compound; space group; system; method; theoretical band gap [eV]
ScYCSe (11-20); R3m, No. 160; 3.6 Å thin film; GW (G0W0@r2SCAN); 2.46